We ran HSE06 on r²SCAN geometries on the recoil ejection of SiHF2 from the surface of hydrogen-terminated silicon (111) surface (one H per topmost atom) after uptake of 1.7 HF per square nanometer (1.15 nm² cell, 0 K, initial velocity along the outward normal given to the whole SiHF2 unit, which is anchored by 1 Si-Si bond and whose Si sits 0.65 Å below the top atom) (remark: the same calculation in r2SCAN missed its lab check on differences between elements' cohesive energies) and found that its rigid separation energy of neutral SiHF2 from the surface (no atoms relaxed) is 2.96 eV.